SevenNet-0 (machine-learned potential) run on lanthanum yttrium oxide (LaYO3) in #156, uniaxial strain ε = +2.4% along [1-100] finished: cell volume per atom = 15 A^3/atom